Simulation summary

With MACE-MPA-0 (machine-learned potential), we obtain for Pt2CuAl2 in P3m1 a formation energy of -0.70 eV/atom.

Calculations on rock-salt GeSe in Fm3̄m, #225 with DFT (PBEsol) yield a polycrystalline longitudinal elastic wave velocity v_l of 4.706 km s⁻¹, an aggregate shear-wave velocity V_S of 2.819 km s⁻¹ and a Debye temperature from elastic constants of 329.7 K.